DFT results

When the calcium iridium cadmium silicide Ca2Ir4CdSi3 (space group P-4m2) is calculated with SevenNet-l3i5 (machine-learned potential), the volume is 18.0 A^3/atom.
We ran HSE06+D3(BJ) on the molybdenum fluoride MoF6 (space group R-3) (fixed ReF6 cell) and found that its computed Eg^dir is 6.223 eV.
When Al4CN3Ti8 (space group P-3m1) ([1-100] axis strained uniaxially by -2%) is calculated with DFT-PBEsol, the D(E) averaged from about 0.4 eV below to about 0.4 eV above EF is 0.429 states/eV per atom, the energy relative to the unstrained structure is 4.799 meV/atom and the uniaxial stress σ (positive in tension) is -6.082 GPa.
When B2Al3NP4 (space group R3m) is calculated with DFT-HSE06, the computed Eg^dir is 0.785 eV.
When the V-Au compound VAu3 (space group Pm-3m) (AFM ↑↑↓↓) is calculated with DFT-PBEsol, the average nearest-neighbor distance is 2.863 Å.
We ran HSE06+D3 on Cl3I (space group P-1) (under 1.5 GPa) and found that its computed Eg^dir is 2.775 eV and its hole effective mass mh* harmonically averaged over directions is 1.904 m0.
We ran DFT-PBEsol on the calcium ruthenium oxide CaRuO4 (space group I41/amd) ((001) plane strained biaxially by -2%) (remark: doubtful) and found that its me* is 3.05 m0.
We ran DFT-PBEsol on the Rh-Pt compound RhPt8 (space group I4/mmm) ([001] axis strained uniaxially by -0.75%) and found that its D(E) averaged from about 0.2 eV below to about 0.2 eV above EF is 1.834 states/eV per atom, its energy relative to the unstrained structure is 0.394 meV/atom and its uniaxial stress σ (positive in tension) is -1.301 GPa.